formula	symmetry	method	largest ω_LO among the polar modes [cm⁻¹]
Zr2Pd2AlBi	I-42d	r2SCAN	277
C₈H₁₀MnN₁₂	P1̄	r²SCAN+rVV10 and HSE06	3536
As₄CdGa₄Se	R3m	r2SCAN	280
GaGeSbSe	P3m1	r²SCAN and r²SCAN+rVV10	297
BCa₂FN₂	Pnma	r2SCAN	1821
bismuth scandate (BiScO₃)	R3m	r2SCAN	671
monoclinic CuMnO₂	-	r²SCAN+U and HSE06	737
CoCu₂O₃	Pmmn	r²SCAN+U and HSE06	634
calcium carbonate (CaCO₃)	P1̄	r2SCAN	1622
La₂MgMoO₆	P1̄	r²SCAN+U and HSE06	707
scheelite-type calcium molybdate	-	r2SCAN	916
K2P2O5F2	C2/c	r2SCAN	1336
In₂MnO₆Ti	R3	r²SCAN+U and HSE06	691
β-nickel(II) oxalate	-	r²SCAN+U and HSE06	1767
InO₆SbZn₂	R3	r2SCAN	706
CrLaS₃	Pnma	r²SCAN and PBEsol+U	374